Simulation summary

| formula | space group | method | average electron effective mass [mₑ] |
|---|---|---|---|
| InAl2BN4 | P3m1 | PBE | 0.30 |
| BeMgO2 | P3m1 | PBE | 0.55 |
| SnPbSi2O8 | Imm2 | PBEsol | 0.22 |
| Ge2N2O | Cmc21 | PBE | 0.32 |